First-principles data

| crystal | system | method | E_el(quartet) − E_el(doublet) [eV] |
|---|---|---|---|
| gaseous Co(OAc)3⁺ | doublet, cation of: tris(acetato)cobalt | PBE0-D3(BJ)//ωB97X-D3(BJ) | 0.61 |